compound  case  method  remark  Hf-177 isotropic HFCC [MHz]  ¹⁷⁷Hf anisotropic hyperfine parameter b (A∥ = a + 2b) [MHz]
baddeleyite-type HfO2  Y–N defect pair (Y_Hf–N_O), charge +3, spin 1/2, on the O site with 3 Hf at a mean 2.08 Å, about C1 symmetry, nucleus: Hf with 7 O at 2.03 to 2.31 Å, 3.08 Å from the atom with the most spin  PBEsol on HSE06 geometries  the isotropic part lacks core polarization  25.7  2.38